Computed values

CoNi2GeAl2 (space group P4mm) / GGA-PBE / magnetic moment per atom 0.1 μB/atom
Fe2CoPd (space group P4/mmm), -3.6% uniaxial strain along [001] / GGA-PBEsol / magnetic moment per atom 1.9 μB/atom